Computed values

crystal, case, functional, remark, result
threefold-coordinated N with a dangling bond (bonded to three Ga) near the Si3N4/GaN(1-100) interface, 1.1 Å from interface 2 on the GaN side, HISS, one site in one model; the same calculation in HSE06 failed its lab check on Si and SiC, "trap energy E_T − E_V for the 0/-1 transition, with respect to the GaN valence band 2.03 eV"
Ga dangling bond (backed by three N) with added SH near the interface of Al2SiO5 on GaN(0001), "0.8 Å inside GaN from interface 1, Al2SiO5/GaN on the (0001) Ga face", HSE06, one site in one model; a metastable level; a lower structure may be missing; the passivant also bonds to other atoms; a nearby site is lower; a lower state of another sort isn't counted; its depth differs with its charge; this method missed its lab check, "trap energy E_T − E_V for the +1/0 transition, with respect to the GaN valence band 0.83 eV"